{"formula": "YMnC2", "sg": "Cmcm", "case": "spins up-up-down-down", "xc": "DFT (LDA)", "average DOS within approximately ±0.4 eV of the Fermi level [states/eV per atom]": 0.643, "maximum local spin moment [Bohr magnetons]": 0.855}
{"formula": "Ta3MoN2", "sg": "P3m1", "xc": "r2SCAN+rVV10", "E_f [eV per atom]": -0.76}
{"formula": "NiHfSr2O6", "sg": "P4/mmm", "xc": "MS0", "remark": "doubtful: the average over energy may be far from the value at the Fermi level itself, and can even change the other way", "average DOS within approximately ±0.2 eV of the Fermi level [states/eV per atom]": 0.318}
{"formula": "TaS2", "sg": "R-3m", "xc": "vdW-DF-cx", "average DOS within approximately ±0.2 eV of the Fermi level [states/eV per atom]": 0.497, "⟨vF⟩ [10⁵ m/s]": 5.263}
{"formula": "CuCo2Ru2", "sg": "I4mm", "xc": "DFT (r2SCAN)", "remark": "doubtful", "bulk modulus [GPa]": 213}
{"formula": "Mg2CoAl", "sg": "P63/mmc", "xc": "DFT-PBEsol", "average DOS within approximately ±0.2 eV of the Fermi level [states/eV per atom]": 0.768, "G_Hill [GPa]": 37.36, "Hill-averaged Young's modulus [GPa]": 96.54, "C11 [GPa]": 138.5, "C12 [GPa]": 72.68, "C13 [GPa]": 52.64}
{"formula": "Zn2In2O5", "sg": "P-3m1", "xc": "rev-vdW-DF2", "E_f [eV per atom]": -1.46}
{"formula": "Cu3IrGa8", "sg": "Pm-3m", "xc": "PET-OMat-S (machine-learned potential)", "G_Hill [GPa]": 18.01, "Hill-averaged Young's modulus [GPa]": 50.22, "C11 [GPa]": 96.85, "C12 [GPa]": 69.91, "C44 [GPa]": 21.89, "Poisson's ratio (Voigt–Reuss–Hill average)": 0.394}
{"formula": "Pb2Ge3C", "sg": "P3m1", "xc": "BLYP", "average DOS within approximately ±0.2 eV of the Fermi level [states/eV per atom]": 0.203}
{"formula": "C3H20N4Se10", "sg": "Fmm2", "xc": "rVV10", "remark": "doubtful", "reciprocal of the direction-averaged inverse hole effective mass [m_0]": 2.605}
{"formula": "ordered Mg0.5Zn0.5PbS2", "sg": "I-4", "xc": "hybrid DFT (HSE06)", "theoretical min. direct gap [eV]": 2.509, "reciprocal of the direction-averaged inverse hole effective mass [m_0]": 0.724}
{"formula": "K2O", "sg": "P4_2/mnm", "xc": "DFT (LDA)", "electron band mass [m_0]": 0.33}
{"formula": "Mo2NbO6", "sg": "P4_2/mnm", "xc": "PBEsol+DMFT", "largest persistent d-electron local moment in the paramagnet [Bohr magnetons]": 0.356, "largest instantaneous d-shell magnetic moment [Bohr magnetons]": 1.679, "QP mass enhancement": 1.514}
{"formula": "C22H12S4", "sg": "P-1", "case": "at 2 GPa", "xc": "r2SCAN+rVV10", "electron band mass [m_0]": 2.65}
{"formula": "InIrS4", "sg": "P2/m", "xc": "DFT-PBEsol", "G_Hill [GPa]": 37.86, "Hill-averaged Young's modulus [GPa]": 96.78, "Poisson's ratio (Voigt–Reuss–Hill average)": 0.278, "polycrystalline longitudinal elastic wave velocity vl [km s⁻¹]": 4.386, "speed of sound (shear waves, polycrystal) [km s⁻¹]": 2.431}
{"formula": "MnPt6Cr", "sg": "P4/mmm", "xc": "DFT-PBEsol", "mean atomic volume [Å^3/atom]": 14.4}
{"formula": "MoMg3N4", "sg": "Pmn2_1", "case": "(010) biaxial strain, ε = +1.5%", "xc": "MS-B86bl", "remark": "doubtful", "reciprocal of the direction-averaged inverse hole effective mass [m_0]": 1.760}
{"formula": "MnAg2SeO6", "sg": "R3", "case": "up-up-down magnetic order", "xc": "DFT-PBEsol", "maximum local spin moment [Bohr magnetons]": 2.592, "energy relative to the ferromagnetically initialized state [meV per Mn atom]": 1.554}
{"formula": "Cu2PdCo2", "sg": "C2/m", "xc": "DFT (r2SCAN)", "theoretical bandgap energy [eV]": 0.00}
{"formula": "ordered CeSeBr0.5Cl0.5", "sg": "P-4m2", "case": "uniaxially strained by -1% along [001]", "xc": "DFT-PBEsol", "net spin moment [Bohr magnetons per atom]": 0.32}
{"formula": "ordered Mg0.125Cd0.875Se0.125Te0.875", "sg": "Pmm2", "xc": "SevenNet-0 (machine-learned potential)", "remark": "without LO-TO splitting", "highest Γ-point phonon frequency [cm^-1]": 231}
{"formula": "Mo2ZnO4", "sg": "Fd-3m", "case": "+1.5% uniaxial strain along [110]", "xc": "PBEsol+DMFT", "largest persistent d-electron local moment in the paramagnet [Bohr magnetons]": 0.521, "largest instantaneous d-shell magnetic moment [Bohr magnetons]": 1.809, "QP mass enhancement": 1.540}
{"formula": "Al2CaPo4", "sg": "I422", "xc": "hybrid DFT (HSE06)", "remark": "doubtful: it includes the strain energy of another functional's geometry", "E_f [eV per atom]": -0.68}
{"formula": "Pd2LaCaAs2", "sg": "P-3m1", "xc": "WC", "average DOS within approximately ±0.2 eV of the Fermi level [states/eV per atom]": 0.311}